Computed values

Crystal & Case & Theory & Remark & log10 of the rate constant from the adsorbed state in s⁻¹ at 250 °C \\
\hline
bare (100) face of TiN & reaction Hf(NEtMe)4 → Hf(NEtMe)3* + NEtMe* (Hf(NEtMe)4 = tetrakis(ethylmethylamido)hafnium), 1.16 nm² cell, gas at 10 Pa & transition-state theory on optB88-vdW//r2SCAN+rVV10 & r2SCAN+rVV10 missed its lab check on sticking probabilities; crowded by its periodic images; with estimated vibrations & 0.8 \\
clean (110) surface of tungsten & reaction [C5H4N]* + Hf(MeCp)2Me(OMe) → Me* + [C5H4N]Hf(MeCp)2(OMe)* (Hf(MeCp)2Me(OMe) = methoxo(methyl)bis(methylcyclopentadienyl)hafnium) at a full inhibitor layer of pyridine (bound by pyridine → C5H4N* + ½ H2; 4.7 per nm²), 1.48 nm² cell, gas at 10 Pa & transition-state theory on optB88-vdW//r2SCAN+rVV10 & not checked against measurements; from a constrained structure, not a true saddle; with estimated vibrations & -31.8 \\
clean (0001) surface of ruthenium & reaction [C4H7O2]* + HfCp(NMe2)3 → NMe2* + [C4H7O2]Hf(C5H5)(NMe2)2* (HfCp(NMe2)3 = (cyclopentadienyl)tris(dimethylamido)hafnium) at a full inhibitor layer of butanoic acid (bound by nPrCOOH → C4H7O2* + ½ H2; 6.3 per nm²), 1.57 nm² cell, gas at 10 Pa & transition-state theory on rev-vdW-DF2//r2SCAN+rVV10 & not checked against measurements; a surface atom is drawn up, over an unknown barrier; from a constrained structure, not a true saddle; its electronic state is in doubt; with estimated vibrations & -109.8 \\
amorphous SiO$_2$ surface with a Si-CH$_3$ density of 4.1 nm⁻² & reaction HfCl4 → HfCl3* + Cl*, 1.45 nm² cell, gas at 10 Pa & transition-state theory on optB88-vdW//r2SCAN+rVV10 & r2SCAN+rVV10 missed its lab check on sticking probabilities; an unconfirmed saddle; may include the release of crowding strain; one patch of a glass that a learned potential made; the slab may have a lower form; with estimated vibrations & -5.0 \\
bare Cu(111) & reaction Ru(tmm)(CO)3 → Ru(tmm)(CO)2* + CO* (Ru(tmm)(CO)3 = tricarbonyl(trimethylenemethane)ruthenium) at a full inhibitor layer of hexanethiol (bound by HexSH → C6H13S* + ½ H2; 6.1 per nm²), less one molecule per cell,, 1.48 nm² cell, gas at 10 Pa & transition-state theory on rev-vdW-DF2//r2SCAN+rVV10 & not checked against measurements; an unconfirmed saddle; the inhibitors move aside, over an unknown barrier; with estimated vibrations & -15.6 \\
a-HfO$_2$ (6.7 OH/nm²) & reaction O-H* + HfCp2Me2 → O-Hf(C5H5)2Me* + CH4 (HfCp2Me2 = bis(cyclopentadienyl)dimethylhafnium) at a full inhibitor layer of butanethiol (bound by BuSH + OH* → C4H9S* + H2O; 3.3 per nm²), 1.19 nm² cell, gas at 10 Pa & transition-state theory on HSE06-D3(BJ)//r2SCAN+rVV10 & not checked against measurements; a spectator ligand has slipped on or left its metal; a surface atom is drawn up, over an unknown barrier; an unconfirmed saddle; one patch of a glass that a learned potential made; with estimated vibrations & -11.2 \\
amorphous Si$_3$N$_4$, surface groups: 4.3 NH$_2$/nm² + 4.3 NH/nm² & reaction [C2H3O2]* + MoO2(acac)2 → acac* + [C2H3O2]MoO2(acac) (MoO2(acac)2 = bis(acetylacetonato)dioxomolybdenum) at a full inhibitor layer of acetic acid (bound by AcOH + NH2* → C2H3O2* + NH3; 4.3 per nm²), 1.16 nm² cell, gas at 10 Pa & transition-state theory on ωB97M-V//r2SCAN+rVV10 & not checked against measurements; a higher saddle may lie on the way; from a constrained structure, not a true saddle; its edge-sharing tetrahedra may be unusually reactive; one patch of a glass that a learned potential made; the slab has a lower form; with estimated vibrations & -18.0 \\
Cu$_2$O(100) with 5.6 bridging OH/nm² (model of native copper oxide) & reaction Hf(OtBu)4 → Hf(OtBu)3* + OtBu* (with further changes of bonds; Hf(OtBu)4 = tetrakis(tert-butoxo)hafnium), 1.43 nm² cell, gas at 10 Pa & transition-state theory on optB88-vdW//r2SCAN+rVV10 & r2SCAN+rVV10 missed its lab check on sticking probabilities; crowded by its periodic images; includes a rearrangement of the surface; with estimated vibrations & 6.6 \\
a-Al$_2$O$_3$ (7.2 OH/nm²) & reaction nPrCOOH → C4H7O2* + H* (by O-H scission; nPrCOOH = butanoic acid), 1.11 nm² cell, gas at 10 Pa & transition-state theory on ωB97M-V//r2SCAN+rVV10 & r2SCAN+rVV10 missed its lab check on sticking probabilities; one patch of a glass that a learned potential made; the slab has a lower form; with estimated vibrations & 10.2 \\
model ruthenium native oxide, disordered RuO$_2$ on Ru(0001), OH density 3.8 per nm² & reaction Ru(tmm)(CO)3 → Ru(tmm)(CO)2* + CO (Ru(tmm)(CO)3 = tricarbonyl(trimethylenemethane)ruthenium) at a full inhibitor layer of butanethiol (bound by BuSH + OH* → C4H9S* + H2O; 3.8 per nm²), less one molecule per cell,, 1.57 nm² cell, gas at 10 Pa & transition-state theory on rev-vdW-DF2//r2SCAN+rVV10 & not checked against measurements; a spectator ligand has slipped on or left its metal; an unconfirmed saddle; its electronic state is in doubt; one patch of a glass that a learned potential made; the reference layer relaxed to a lower form; with estimated vibrations & -13.0 \\
OH-terminated wz-CoO(0001), 5.7 bridge-bonded OH per nm², a model for cobalt's native oxide & reaction Ru(tmm)(CO)3 → C7H5O3Ru* + H* (by C-H scission; Ru(tmm)(CO)3 = tricarbonyl(trimethylenemethane)ruthenium) at a full inhibitor layer of acetic acid (bound by AcOH + OH* → C2H3O2* + H2O; 5.7 per nm²), 1.40 nm² cell, gas at 10 Pa & transition-state theory on optB88-vdW//r2SCAN+rVV10 & not checked against measurements; from a constrained structure, not a true saddle; this method nearly closes the oxide's gap; with estimated vibrations & -18.3 \\
a-TiO$_2$ (4.1 OH/nm²) & reaction HfCp2Me2 → Hf(C5H5)2Me* + Me* (HfCp2Me2 = bis(cyclopentadienyl)dimethylhafnium), 1.46 nm² cell, gas at 10 Pa & transition-state theory on HSE06-D3(BJ)//r2SCAN+rVV10 & r2SCAN+rVV10 missed its lab check on sticking probabilities; a lower path may exist; one patch of a glass that a learned potential made; with estimated vibrations & 4.1 \\